- bare W(110), reaction C4H11OSi* → CH3* + C3H8OSi* at a full inhibitor layer of methoxytrimethylsilane (bound by SiMe3(OMe) → SiC4H11O* + ½ H2; 2.7 per nm²), 1.48 nm² cell: r²SCAN+rVV10 (remark: other bonds change too; some of the layer's molecules broke further as it was packed) transition-state Bader charge of the reacting W atom -0.04 e, transition-state Bader charge of the reacting C atom 0.04 e, transition-state Bader charge of the reacting O atom -1.35 e